## perovskite compound SrTiO3, single-domain I4cm film, (001) orientation, biaxial strain of -3%, a ≤ b in pseudocubic notation, fixed cell at 0 K
PBEsol results
remark: the same calculation in r2SCAN+rVV10 missed its lab check; the cell is polar, so this may be a frozen ferroelectric's response; r2SCAN+rVV10 missed a lab check of how strain shifts anatase's soft mode; omits the quantum motion that keeps real SrTiO3 non-polar
field-induced polarization perpendicular to the film at 1 MV/cm, for the softer field polarity: 3.36 μC cm⁻²
electrostatic energy density stored at 1 MV/cm in the dielectrically softer direction along the film normal: 1.71 J/cm³

## rutile TiO2 with 2 Al for Ti and 1 O vacancy in 16 formula units, lowest arrangement found, (101) film at +1% biaxial strain, space group P1, the ideal rutile cell's axes, single domain at 0 K and fixed strain
LDA results
remark: the same calculation in r2SCAN+rVV10 missed its lab check; the rutile cell can't hold a distortion that may lower it; for one orientation of the dopants; the cell is polar, so this may be a frozen ferroelectric's response; r2SCAN+rVV10 missed a lab check of how strain shifts anatase's soft mode; undoped rutile TiO2 comes out much too soft
field-induced polarization perpendicular to the film at 1 MV/cm, for the softer field polarity: 18.86 μC cm⁻²
electrostatic energy density stored at 1 MV/cm in the dielectrically softer direction along the film normal: 5.54 J/cm³